First-principles data

tetragonal AlCuNiZn (P4mm) / DFT-HSE06 / density of electronic states g(E) within roughly 0.4 eV on either side of the Fermi level 0.258 states/eV per atom
hexagonal CuMg3Y3Zn2 (P-62m) / PET-OMat-S (machine-learned potential) / C44 38.46 GPa / Poisson's ratio (Hill) 0.334 / longitudinal wave velocity of the polycrystalline aggregate 4.362 km/s / transverse wave speed cT in a polycrystalline solid 2.176 km/s / θD from elastic constants 258.4 K
monoclinic Al2As5Ga2In3P2 (Cm) / DFT (LDA) / mean atomic volume 24 Å3/atom
(10-10) hexagonal Ga3Ir2NiTi3 surface (P-62m), film 12.3 angstroms in thickness / r²SCAN+rVV10 / surface energy σ 2.8 J/m2
tetragonal CaPZr (P4/nmm) / PET-OMAD-S (machine-learned potential) / wavenumber of the lowest-lying optical phonon at the Brillouin zone centre (negative if imaginary) 138.5 cm^-1
(001) tetragonal N4Ti4V surface (I4/m), film 6.3 angstroms in thickness / PBEsol+DMFT / largest lasting magnetic moment of any d shell in the paramagnetic regime 1.663 Bohr magnetons / instantaneous d-shell moment (maximum over sites) 2.381 Bohr magnetons
trigonal MgPb2S3 (P-3m1), Se(S) (next to 3 Mg and 3 Pb), 1-in-12 replacement / DD-PBE0 / theoretical largest energy gap near the Fermi level 0.786 eV / theoretical E_LUMO − E_HOMO 0.786 eV
Mn4CuAl5 (P4/mmm), (110) surface, 3.9 Å film / DFT-HSE06 / density of electronic states g(E) within roughly 0.2 eV on either side of the Fermi level 0.328 states/eV per atom / spin polarisation near the Fermi level -36.35 % / max. atomic spin moment ms 3.871 Bohr magnetons